Calculated properties

At the RPBE level, CsCl-type ZrZn (remark: −1.88 eV on another face) shows a nitrogen adsorption energy calculated with the RPBE functional of -3.27 eV. According to r²SCAN+rVV10, tetragonal magnesium indium telluride (MgIn2Te4) (space group P-42c) has an incompressibility of 28 GPa. At the HSEsol level, triclinic Bi10Ge4O23 (space group P1) shows a calculated bandgap of 3.08 eV. At the r²SCAN+rVV10 level, orthorhombic K3Au (space group Cmce) shows a total magnetic moment per atom of 0.00 Bohr magnetons per atom. At the an optimally tuned hybrid (PBE-based) level, orthorhombic CuAl2PN4 (space group Pmn2_1) shows a tuned fraction of short-range exact exchange of 27.4 % and a mean-square spread of the Wannier orbital chosen for optimal tuning of 3.20 Å². According to DFT (r2SCAN), the (11-1) surface of Na4TeO5 (space group P-1) has an ionisation energy of 4.92 eV. At the r²SCAN+rVV10 level, trigonal Zn2Ni(BF4)2F6 (space group P-3) shows an incompressibility of 28 GPa. According to DFT (PBEsol), orthorhombic In3Al3SiS8 (space group P222) has an average volume per atom of 23.1 Å^3/atom.